the gas-phase dissociation ZnEtCl → ZnEt + Cl was studied in CCSD(T)//ωB97X-D3(BJ) (remark: not checked against measurements), where its BDE at 0 K equals 4.70 eV. the gas-phase dissociation W(tBu)Cl5 → WCl5 + tBu was studied in r²SCAN-D4//ωB97X-D3(BJ) (remark: not checked against measurements), where its BDE at 0 K equals 0.52 eV. the gas-phase dissociation SrMe2 → SrMe + CH3 was studied in B2GP-PLYP-D3(BJ)//ωB97X-D3(BJ) (remark: not checked against measurements), where its BDE at 0 K equals 1.87 eV. the gas-phase dissociation ZnF(acac) → ZnF + acac (acac: acetylacetonato) was studied in PBE0-D3(BJ)//ωB97X-D3(BJ) (remark: not checked against measurements), where its BDE at 0 K equals 3.98 eV. Within CCSD(T)//ωB97X-D3(BJ), cleavage of the CFBr2–Br bond in gas-phase CFBr3 (remark: not checked against measurements) is found to have a BDE at 0 K of 2.50 eV. the gas-phase dissociation PMe2(OtBu) → PMe(OtBu) + CH3 was studied in B2GP-PLYP-D3(BJ)//ωB97X-D3(BJ) (remark: not checked against measurements), where its BDE at 0 K equals 2.94 eV. the gas-phase dissociation CHF2CH2 → CHF2CH + H (parent molecule: 2,2-difluoroethyl radical) was studied in ωB97M-V//ωB97X-D3(BJ) (remark: not checked against measurements), where its BDE at 0 K equals 4.73 eV. the gas-phase dissociation SnMe3(dmae) → SnMe3 + dmae (dmae: 2-dimethylaminoethoxo) was studied in ωB97M-V//ωB97X-D3(BJ) (remark: not checked against measurements), where its BDE at 0 K equals 3.62 eV. the gas-phase dissociation RuCpH(CO) → RuCpH + CO was studied in ωB97M-V//ωB97X-D3(BJ) (remark: not checked against measurements; far from the other functionals), where its BDE at 0 K equals 1.97 eV. the gas-phase dissociation SnF4(OMe2) → SnF4 + Me2O was studied in PBE0-D3(BJ)//ωB97X-D3(BJ) (remark: not checked against measurements), where its BDE at 0 K equals 0.83 eV. Within r²SCAN-D4//ωB97X-D3(BJ), Co(SiCl3)(CO) → Co(CO) + SiCl3 (gas phase) (remark: not checked against measurements) is found to have a BDE at 0 K of 2.75 eV. the gas-phase dissociation ZnEt(NHtBu) → ZnEt + NHtBu was studied in ωB97M-V//ωB97X-D3(BJ) (remark: not checked against measurements), where its BDE at 0 K equals 3.33 eV.